## Ti4CuAl [P4/mmm, #123]
vdW-DF3-opt1 results
remark: doubtful: it includes the strain energy of another functional's geometry
ΔHf: -0.19 eV/atom

## TaMoS2Se2, sheet, +2% uniaxial strain along a shortest lattice vector
LDA results
remark: doubtful
electron work function: 6.09 eV